Simulation summary

gaseous Mg(EtCp)F, name: (ethylcyclopentadienyl)fluoromagnesium
functional: ωB97M-V//ωB97X-D3(BJ)
contribution of magnesium 3s atomic orbitals to the molecular orbital holding the excess electron in the relaxed anion: 65 %
proportion of the added electron's orbital lying outside the occupied shells of the free atoms at the optimized anion geometry: 28 %
r_rms (added-electron orbital, anion at its optimized geometry): 2.7 Å